Bi2MoO6 in Pbca
functional: hybrid DFT (HSE06)
ion-clamped dielectric constant: 7.14
optical refractive index: 2.67
optical anisotropy Δn: 0.165
below-gap reflectance: 0.207
electronic contribution to the polarizability: 19.2 Å³ per formula unit

LaSc3S6 in P21/m
functional: hybrid DFT (HSE06)
ion-clamped dielectric constant: 6.93
optical refractive index: 2.63
optical anisotropy Δn: 0.042
below-gap reflectance: 0.202
electronic contribution to the polarizability: 33.6 Å³ per formula unit

NiCoGeO4 in Imma
functional: r2SCAN+U and HSE06
ion-clamped dielectric constant: 4.10
ionic permittivity: 4.88
optical refractive index: 2.03
optical anisotropy Δn: 0.009
below-gap reflectance: 0.115
electronic contribution to the polarizability: 8.64 Å³ per formula unit

beta-Lu2Si2O7
functional: hybrid DFT (HSE06)
ion-clamped dielectric constant: 2.97
optical refractive index: 1.72
optical anisotropy Δn: 0.055
below-gap reflectance: 0.071
electronic contribution to the polarizability: 13.1 Å³ per formula unit
observed: Lu2Si2O7 (C2/m): refractive index 1.74 (Ce-doped)

Cu2HgO4 in I41/a
functional: DFT (r2SCAN)
ion-clamped dielectric constant: 11.1
ionic permittivity: 4.75
optical refractive index: 3.34
optical anisotropy Δn: 0.751
below-gap reflectance: 0.290
electronic contribution to the polarizability: 14.3 Å³ per formula unit

Cs5Nb2S4Cl9 in Immm
functional: r2SCAN and r2SCAN+rVV10
ion-clamped dielectric constant: 3.22
ionic permittivity: 2.57
optical refractive index: 1.79
optical anisotropy Δn: 0.089
below-gap reflectance: 0.081
electronic contribution to the polarizability: 61.1 Å³ per formula unit

Ca2CrTaO6 in P21/c
functional: r2SCAN+U and HSE06
ion-clamped dielectric constant: 4.39
ionic permittivity: 15.6
optical refractive index: 2.09
optical anisotropy Δn: 0.012
below-gap reflectance: 0.125
electronic contribution to the polarizability: 14.5 Å³ per formula unit

spodiosite-type Ca2(AsO4)Cl
functional: hybrid DFT (HSE06)
ion-clamped dielectric constant: 2.91
optical refractive index: 1.71
optical anisotropy Δn: 0.022
below-gap reflectance: 0.068
electronic contribution to the polarizability: 11.5 Å³ per formula unit

CsC4O3N2H4I in P-1
functional: DFT (r2SCAN)
ion-clamped dielectric constant: 2.63
ionic permittivity: 2.01
optical refractive index: 1.62
optical anisotropy Δn: 0.172
below-gap reflectance: 0.056
electronic contribution to the polarizability: 20.0 Å³ per formula unit

LaY3S6 in P21/m
functional: DFT (r2SCAN)
ion-clamped dielectric constant: 6.19
ionic permittivity: 9.48
optical refractive index: 2.49
optical anisotropy Δn: 0.045
below-gap reflectance: 0.182
electronic contribution to the polarizability: 36.5 Å³ per formula unit

Rb4Mg3H10 in Cmce
functional: hybrid DFT (HSE06)
ion-clamped dielectric constant: 2.97
optical refractive index: 1.72
optical anisotropy Δn: 0.017
below-gap reflectance: 0.070
electronic contribution to the polarizability: 26.8 Å³ per formula unit

LuCuW2O8 in P2/c
functional: hybrid DFT (HSE06)
ion-clamped dielectric constant: 5.13
optical refractive index: 2.27
optical anisotropy Δn: 0.273
below-gap reflectance: 0.150
electronic contribution to the polarizability: 19.8 Å³ per formula unit

K2LiBO3 in C2
functional: hybrid DFT (HSE06)
ion-clamped dielectric constant: 2.41
optical refractive index: 1.55
optical anisotropy Δn: 0.048
below-gap reflectance: 0.047
electronic contribution to the polarizability: 7.22 Å³ per formula unit

cubic antiperovskite Mg3AsN
functional: DFT (r2SCAN)
ion-clamped dielectric constant: 8.59
ionic permittivity: 21.9
optical refractive index: 2.93
optical anisotropy Δn: 0.000
below-gap reflectance: 0.241
electronic contribution to the polarizability: 12.7 Å³ per formula unit

zinc blende InAs in F-43m
functional: hybrid DFT (HSE06)
ion-clamped dielectric constant: 11.9
optical refractive index: 3.46
optical anisotropy Δn: 0.000
below-gap reflectance: 0.304
electronic contribution to the polarizability: 10.5 Å³ per formula unit
observed: electronic permittivity 12.25 (300 K), refractive index 3.42 (at 10000 nm, 300 K)

VO2 in C2/c
functional: hybrid DFT (HSE06)
ion-clamped dielectric constant: 5.55
optical refractive index: 2.36
optical anisotropy Δn: 0.090
below-gap reflectance: 0.163
electronic contribution to the polarizability: 4.88 Å³ per formula unit
observed: VO2 (P21/c): electronic permittivity 9.7, refractive index 2.51 (at 630 nm)

monoclinic SiP2O7 in P21/c
functional: DFT (r2SCAN)
ion-clamped dielectric constant: 2.61
ionic permittivity: 3.41
optical refractive index: 1.62
optical anisotropy Δn: 0.006
below-gap reflectance: 0.056
electronic contribution to the polarizability: 9.08 Å³ per formula unit

elpasolite-type (NH4)2NaAlF6
functional: hybrid DFT (HSE06)
ion-clamped dielectric constant: 1.98
optical refractive index: 1.41
optical anisotropy Δn: 0.000
below-gap reflectance: 0.029
electronic contribution to the polarizability: 8.60 Å³ per formula unit

BiAlTeCl4 in I-4
functional: r2SCAN and r2SCAN+rVV10
ion-clamped dielectric constant: 3.95
ionic permittivity: 5.15
optical refractive index: 1.99
optical anisotropy Δn: 0.017
below-gap reflectance: 0.109
electronic contribution to the polarizability: 25.3 Å³ per formula unit

GeS2 in I-42d
functional: hybrid DFT (HSE06)
ion-clamped dielectric constant: 5.07
optical refractive index: 2.25
optical anisotropy Δn: 0.037
below-gap reflectance: 0.148
electronic contribution to the polarizability: 9.99 Å³ per formula unit
observed: GeS2 (amorphous): refractive index 2.2 (at 589 nm)

TaNbV2O6 in R3
functional: hybrid DFT (HSE06)
ion-clamped dielectric constant: 7.67
optical refractive index: 2.77
optical anisotropy Δn: 0.090
below-gap reflectance: 0.220
electronic contribution to the polarizability: 18.6 Å³ per formula unit

CuCd2GaTe4 in I-42m
functional: hybrid DFT (HSE06)
ion-clamped dielectric constant: 8.23
optical refractive index: 2.87
optical anisotropy Δn: 0.001
below-gap reflectance: 0.233
electronic contribution to the polarizability: 41.3 Å³ per formula unit

Ba3Er2Cu2PtO10 in C2/m
functional: hybrid DFT (HSE06)
ion-clamped dielectric constant: 4.35
optical refractive index: 2.09
optical anisotropy Δn: 0.159
below-gap reflectance: 0.124
electronic contribution to the polarizability: 32.1 Å³ per formula unit

TlSbF6 in R-3m
functional: hybrid DFT (HSE06)
ion-clamped dielectric constant: 2.30
optical refractive index: 1.52
optical anisotropy Δn: 0.020
below-gap reflectance: 0.042
electronic contribution to the polarizability: 9.68 Å³ per formula unit